band alignment in G0W0 (on r2SCAN's bands) predicts that the (11-26) surface of LiSbTeO6 (space group R3) has an IP (G0W0) of 9.07 eV and an electron affinity χ of the lowest-energy surface from G_0W_0 of 5.19 eV. band alignment in G0W0 (on r2SCAN's bands) gives the (110) SnSi<sub>2</sub>O<sub>6</sub> surface (space group No. 15) an IP (G0W0) of 9.72 eV and an electron affinity χ of the lowest-energy surface from G_0W_0 of 2.95 eV.